* SrZnIn2Sn in I4mm, (100) surface, 7.1 Å film: HSE12s calculated energy band gap 0.00 eV
* V-Ir compound VIr7 in Fm-3m, #225, neutral vacancy on the Ir sublattice (v_{Ir}) (next to 10 Ir and 2 V), 32-atom simulation cell, Ir-rich chemical potentials: HSE06 hybrid DFT (remark: doubtful: it includes the strain energy of another functional's geometry) ΔEf 2.89 eV